crystal & symmetry & functional & remark & enthalpy of formation [eV atom⁻¹] \\
\hline
ordered Ge$_{0.5}$Si$_{0.5}$C & R3m, #160 & SCAN & doubtful: it includes the strain energy of another functional's geometry & 0.30 \\